Simulation summary

| Compound | Space group | Case | Theory | Remark | Result |
|---|---|---|---|---|---|
| ZrGeAs | P4/nmm, #129 | - | r2SCAN meta-GGA | - | formation energy -0.81 eV per atom |
| Ta14S29 | P1, #1 | - | r2SCAN+rVV10 | - | density 6.75 g/cm3; energy relative to competing phases 46 meV atom⁻¹; cohesive energy 5.93 eV per atom; N(E_F) 0.21 per eV per atom |
| Ta8N13 | Amm2, #38 | - | r2SCAN meta-GGA | - | total magnetic moment per atom 0.00 μB per atom |
| ordered W0.875Mo0.125Se2 | P-6m2, #187 | - | HSE06 hybrid DFT | - | calculated E_g 1.48 eV |
| Rh2HfSn | P63/mmc | - | r2SCAN meta-GGA | - | formation energy -0.73 eV per atom |
| CaAu3Cd2 | P63/mmc, #194 | - | r2SCAN meta-GGA | - | formation energy -0.49 eV per atom |
| Li16Zn8Al16Se39 | P1, #1 | - | HSE06 hybrid DFT | - | calculated E_g 3.21 eV |
| Sc2Ge3Br6Cl6 | P-31m, #162 | - | r2SCAN+rVV10 | - | density 3.51 g/cm3; energy relative to competing phases 28 meV atom⁻¹; cohesive energy 3.65 eV per atom |
| Ti2ON | P63/mmc | - | r2SCAN meta-GGA | - | bulk modulus B_0 255 GPa |
| ordered Mg0.5Zn0.5O | R-3m, #166 | - | r2SCAN meta-GGA | - | optical dielectric constant calculated with r2SCAN 3.69 |
| LiCuAl | P-3m1, #164 | (0001)-oriented surface | r2SCAN meta-GGA | - | surface formation energy 0.29 J m-2 |
| Li2MgBr4 | I4/mmm, #139 | - | r2SCAN+rVV10 | - | shear modulus 20 GPa; Young's modulus of elasticity 49 GPa |
| NiCo3Te8 | P2/m | - | r2SCAN meta-GGA | - | total magnetic moment per atom 0.00 μB per atom |
| ThCoGa | P4/nmm, #129 | - | r2SCAN meta-GGA | - | shear modulus 35 GPa; Young's modulus of elasticity 91 GPa |
| HgAs2O6 | P-31m | - | r2SCAN+rVV10 | - | calculated E_g 1.45 eV |
| Zr9C4O2 | P-3c1, #165 | - | r2SCAN meta-GGA | the magnetic order is undecided | total magnetic moment per atom 0.06 μB per atom |
| B3P | Pa-3 | - | r2SCAN meta-GGA | - | shear modulus 97 GPa; Young's modulus of elasticity 239 GPa |
| B2 ZrCo | - | - | r2SCAN meta-GGA | - | signed spin polarisation of the current (majority +, minority −) 44 %; minimum plasma frequency over all directions 5.11 eV; maximum directional plasma frequency ω_p,max 5.11 eV; product of bulk resistivity and electron mean free path 10.9 10⁻¹⁶ Ω m²; resistivity–mean free path product along the most favorable axis 10.9 10⁻¹⁶ Ω m²; ρ × λ (worst-case axis) 10.9 10⁻¹⁶ Ω m² |
| hexagonal InGaO3 | P63/mmc, #194 | - | HSE06 hybrid DFT | - | formation energy -1.79 eV per atom |
| Mg11Mn6Fe6O32 | R32 | - | r2SCAN+U | - | cell volume per atom 10.6 Å³/atom |
| LiAg3Se2 | P21, #4 | - | r2SCAN+rVV10 | - | total magnetic moment per atom 0.00 μB per atom |
| BaNi4O8 | R-3m, #166 | O_i | r2SCAN+U | - | binding energy of a single interstitial O atom 0.00 eV; relaxation volume of one O interstitial 2.4 Å³; net spin moment change of the simulation cell after inserting one oxygen atom 0.01 Bohr magnetons; magnitude of ΔV on incorporation of one O atom 2.4 Å³ |
| Ba2Ti3TaAs4O2 | Cmmm, #65 | - | r2SCAN meta-GGA | - | calculated E_g 0.00 eV |
| FeCrO(PO4) | Pnnm, #58 | - | r2SCAN+U | - | free energy of adsorption ΔG_ads of OH 0.43 eV; overpotential for water oxidation to O₂ 0.32 V; free energy change from *OH to *O 1.52 eV; absolute deviation of the OH* → O* reaction free energy from 1.6 eV 0.08 eV |
| GaAlSbAs | R3m, #160 | - | derived from HSE06, and from the study of doping limits (r2SCAN+rVV10, against HSE06's band edges) | - | energy difference between the n-type and p-type doping limits 1.97 eV |
| Zn3Ga2N4 | P63/mmc, #194 | - | r2SCAN meta-GGA | - | optical dielectric constant calculated with r2SCAN 7.92 |
| Ca3MgSnTe5 | P3m1 | interstitial H | the study of a defect (r2SCAN+rVV10, against HSE06's band edges) | - | defect formation energy for a midgap Fermi level, minimized over the allowed atomic chemical potentials 1.49 eV |
| NbPt5Si | P4/mmm, #123 | (112)-oriented surface | r2SCAN+rVV10 | - | surface formation energy 1.85 J m-2 |
| MgCdIn2I6 | P21/m, #11 | - | r2SCAN+rVV10 | - | density 5.25 g/cm3; energy relative to competing phases 14 meV atom⁻¹; cohesive energy 2.49 eV per atom |
| SrLaAgHgO4 | P2/m, #10 | - | r2SCAN meta-GGA | - | shear modulus 19 GPa; Young's modulus of elasticity 54 GPa |
| BeThN2 | P21 | - | r2SCANh | - | calculated E_g 2.97 eV |
| Y3ThPa3Ge2Si11 | Pm, #6 | - | r2SCAN meta-GGA | - | cell volume per atom 19.7 Å³/atom |